Compound & Space group & Functional & Result \\
\hline
szomolnokite (FeSO$_{4}$·H$_{2}$O) & C2/c & r²SCAN+U & mean Bader basin volume (Fe) 9.7 Å³; mean Bader basin volume (H) 1.7 Å³; mean Bader basin volume (S) 3.5 Å³; mean Bader basin volume (O) 15.1 Å³ \\
LiTl$_{2}$VCl$_{5}$ & Cmc2$_{1}$ & r²SCAN+U+rVV10 & mean Bader basin volume (Li) 3.6 Å³; mean Bader basin volume (Tl) 29.6 Å³; mean Bader basin volume (V) 11.8 Å³; mean Bader basin volume (Cl) 30.1 Å³ \\
C5H4O2 & Pna21 & r²SCAN+rVV10 & mean Bader basin volume (C) 9.8 Å³; mean Bader basin volume (H) 5.8 Å³; mean Bader basin volume (O) 16.0 Å³ \\
Fe$_{3}$NiAs$_{4}$ & Pm & r2SCAN meta-GGA & mean Bader basin volume (Fe) 10.7 Å³; mean Bader basin volume (Ni) 11.0 Å³; mean Bader basin volume (As) 17.3 Å³ \\
Hf$_{4}$CN$_{2}$ & C2/m & r2SCAN meta-GGA & mean Bader basin volume (Hf) 14.3 Å³; mean Bader basin volume (C) 13.9 Å³; mean Bader basin volume (N) 12.0 Å³ \\
Au$_{5}$Zn$_{4}$ & P6$_{3}$/mcm & r2SCAN meta-GGA & mean Bader basin volume (Au) 19.7 Å³; mean Bader basin volume (Zn) 11.4 Å³ \\
SrZn3In & I4mm & r2SCAN meta-GGA & mean Bader basin volume (Sr) 20.1 Å³; mean Bader basin volume (Zn) 20.5 Å³; mean Bader basin volume (In) 28.7 Å³ \\
Ag$_2$Rb$_2$Te$_4$U & C2/m & r²SCAN+rVV10 & mean Bader basin volume (Rb) 28.9 Å³; mean Bader basin volume (Ag) 22.1 Å³; mean Bader basin volume (U) 22.8 Å³; mean Bader basin volume (Te) 43.3 Å³ \\
Pt2RhGe & P4/mmm & r2SCAN meta-GGA & mean Bader basin volume (Pt) 16.3 Å³; mean Bader basin volume (Rh) 14.2 Å³; mean Bader basin volume (Ge) 11.9 Å³ \\
LiPuOSe & P4/nmm & r2SCAN meta-GGA & mean Bader basin volume (Li) 3.5 Å³; mean Bader basin volume (Pu) 19.6 Å³; mean Bader basin volume (O) 12.1 Å³; mean Bader basin volume (Se) 36.2 Å³ \\
Cs$_{2}$CaSnF$_{6}$ & Fm$\bar{3}$m & r2SCAN meta-GGA & mean Bader basin volume (Cs) 34.3 Å³; mean Bader basin volume (Ca) 11.5 Å³; mean Bader basin volume (Sn) 18.7 Å³; mean Bader basin volume (F) 16.6 Å³ \\
strontium monofluoride & Fddd & r2SCAN meta-GGA & mean Bader basin volume (Sr) 29.3 Å³; mean Bader basin volume (F) 16.9 Å³ \\
Cs2Ag2USe4 & C2/m & r²SCAN+rVV10 & mean Bader basin volume (Cs) 36.7 Å³; mean Bader basin volume (Ag) 20.3 Å³; mean Bader basin volume (U) 20.9 Å³; mean Bader basin volume (Se) 32.8 Å³ \\
DyPtAl & Pnma & r2SCAN meta-GGA & mean Bader basin volume (Dy) 16.2 Å³; mean Bader basin volume (Pt) 32.9 Å³; mean Bader basin volume (Al) 9.2 Å³ \\
Ag$_{2}$MnSe$_{3}$ & C2/c & r2SCAN meta-GGA & mean Bader basin volume (Ag) 19.5 Å³; mean Bader basin volume (Mn) 12.2 Å³; mean Bader basin volume (Se) 26.8 Å³ \\
RbAuThTe$_{3}$ & Cmcm & r²SCAN+rVV10 & mean Bader basin volume (Rb) 28.3 Å³; mean Bader basin volume (Au) 26.7 Å³; mean Bader basin volume (Th) 23.2 Å³; mean Bader basin volume (Te) 42.6 Å³ \\
Mg$_{2}$Ir$_{5}$BeB$_{2}$ & P4/mbm & r2SCAN meta-GGA & mean Bader basin volume (Mg) 4.9 Å³; mean Bader basin volume (Ir) 19.5 Å³; mean Bader basin volume (Be) 2.1 Å³; mean Bader basin volume (B) 6.3 Å³ \\
ZrPdAgAl & F$\bar{4}$3m & r2SCAN meta-GGA & mean Bader basin volume (Zr) 13.7 Å³; mean Bader basin volume (Pd) 22.5 Å³; mean Bader basin volume (Ag) 20.5 Å³; mean Bader basin volume (Al) 12.2 Å³ \\
C$_{32}$H$_{26}$N$_{2}$O$_{4}$ & P$\bar{1}$ & r²SCAN+rVV10 & mean Bader basin volume (C) 8.9 Å³; mean Bader basin volume (H) 6.4 Å³; mean Bader basin volume (O) 17.8 Å³; mean Bader basin volume (N) 10.8 Å³ \\
Al2CrO5 & Cmcm & r²SCAN+U & mean Bader basin volume (Al) 3.2 Å³; mean Bader basin volume (Cr) 7.1 Å³; mean Bader basin volume (O) 13.1 Å³ \\
BaHg(SeO$_{3}$)$_{2}$ & R$\bar{3}$ & r2SCAN meta-GGA & mean Bader basin volume (Ba) 26.4 Å³; mean Bader basin volume (Hg) 18.2 Å³; mean Bader basin volume (Se) 14.1 Å³; mean Bader basin volume (O) 16.1 Å³ \\
Y$_{10}$PtIn$_{3}$ & P6$_{3}$/mmc & r2SCAN meta-GGA & mean Bader basin volume (Y) 23.5 Å³; mean Bader basin volume (Pt) 41.0 Å³; mean Bader basin volume (In) 42.9 Å³ \\
La$_{2}$Pt$_{3}$CuSn$_{4}$ & P$\bar{4}$m2 & r2SCAN meta-GGA & mean Bader basin volume (La) 23.0 Å³; mean Bader basin volume (Pt) 26.2 Å³; mean Bader basin volume (Cu) 16.7 Å³; mean Bader basin volume (Sn) 20.9 Å³ \\
Cr(BF$_{4}$)$_{2}$ & C2/c & r²SCAN+U & mean Bader basin volume (Cr) 11.3 Å³; mean Bader basin volume (B) 1.0 Å³; mean Bader basin volume (F) 14.3 Å³ \\
ScMg$_{3}$Au$_{12}$ & P4/mmm & r2SCAN meta-GGA & mean Bader basin volume (Sc) 10.2 Å³; mean Bader basin volume (Mg) 5.7 Å³; mean Bader basin volume (Au) 21.1 Å³ \\
C$_{14}$H$_{10}$ClN$_{3}$S$_{2}$ & P2$_{1}$ & r²SCAN+rVV10 & mean Bader basin volume (C) 10.2 Å³; mean Bader basin volume (H) 6.0 Å³; mean Bader basin volume (N) 16.8 Å³; mean Bader basin volume (S) 25.6 Å³; mean Bader basin volume (Cl) 27.9 Å³ \\
LaAgC & C2/m & r2SCAN meta-GGA & mean Bader basin volume (La) 22.8 Å³; mean Bader basin volume (Ag) 24.1 Å³; mean Bader basin volume (C) 15.6 Å³ \\
FeGa$_{2}$Cl$_{6}$ & C2/c & r²SCAN+U+rVV10 & mean Bader basin volume (Fe) 11.8 Å³; mean Bader basin volume (Ga) 15.1 Å³; mean Bader basin volume (Cl) 30.2 Å³ \\
YPd5Al & P4/mmm & r2SCAN meta-GGA & mean Bader basin volume (Y) 13.2 Å³; mean Bader basin volume (Pd) 19.7 Å³; mean Bader basin volume (Al) 5.7 Å³ \\
Rh$_{2}$AuAl$_{3}$ & P4/mmm & r2SCAN meta-GGA & mean Bader basin volume (Rh) 22.3 Å³; mean Bader basin volume (Au) 23.4 Å³; mean Bader basin volume (Al) 5.7 Å³ \\
Sc$_{3}$Mg$_{3}$Pt$_{2}$Au & P$\bar{6}$2m & r2SCAN meta-GGA & mean Bader basin volume (Sc) 12.2 Å³; mean Bader basin volume (Mg) 6.4 Å³; mean Bader basin volume (Pt) 38.1 Å³; mean Bader basin volume (Au) 41.1 Å³ \\
Pb$_{2}$As$_{3}$O$_{6}$Cl & Pnma & r²SCAN+rVV10 & mean Bader basin volume (Pb) 22.7 Å³; mean Bader basin volume (As) 17.1 Å³; mean Bader basin volume (O) 14.1 Å³; mean Bader basin volume (Cl) 28.8 Å³ \\